Fe<sub>3</sub>N<sub>2</sub> [Pnma], (100) surface plane, 8.5 Å slab / HISS / calculated bandgap 0.00 eV
IrSnSe [P21/c], (110) surface, 8.6 Å film / mTASK / calculated bandgap 0.00 eV